monoclinic MnMg₄O₅ (space group C2/m); r2SCAN+U; avg. Bader charge (Mg): 1.75 e; avg. Bader charge (Mn): 1.46 e; avg. Bader charge (O): -1.69 e
monoclinic AlPt₂Rh₈ (space group C2/m); r2SCAN; avg. Bader charge (Rh): -0.19 e; avg. Bader charge (Pt): -0.28 e; avg. Bader charge (Al): 2.08 e
monoclinic Ta₂ZrTe₆ (space group C2/m); r2SCAN+rVV10; cell volume per atom: 28 Å³/atom
trigonal Nb₂PaK₃O₉ (space group P3̄m1); r2SCAN; valence-band separation Ev1 − Ev2: 0.00 eV